| compound | space group | method | mass density [g/cm3] | energy above the convex hull of competing phases [meV per atom] | atomization energy per atom [eV/atom] | electronic DOS g(E_F) [per eV per atom] |
|---|---|---|---|---|---|---|
| MgZr4C2N3 | #71 | r²SCAN | 6.18 | 21 | 6.86 | 0.13 |
| NaCrP | #129 | r²SCAN+rVV10 | 3.34 | -9 | 3.29 | 0.54 |